First-principles data

Ge(100)-(2×1) with H-Ge-Ge-H surface dimers, reaction Ge-H* + MoO2Cl2 → Ge-Cl* + MoHO2Cl (ligand's swap with surface hydrogen), 1.28 nm² supercell
functional: transition-state theory on HSE06-D3(BJ)//r2SCAN+rVV10 with a ωB97M-V cluster correction
remark: not checked against measurements; the products lie above the transition state
lg(r/s⁻¹) per free surface site, gas → TS, 1 Torr, 100 °C: -4.1
lg(r/s⁻¹) per free surface site, gas → TS, 1 Torr, 200 °C: -3.1
lg(r/s⁻¹) per free surface site, gas → TS, 1 Torr, 300 °C: -2.4
lg(r/s⁻¹) per free surface site, gas → TS, 1 Torr, 400 °C: -1.9
lg(k/s⁻¹), adsorbed state → TS, at 100 °C: -0.1
lg(k/s⁻¹), adsorbed state → TS, at 200 °C: 2.5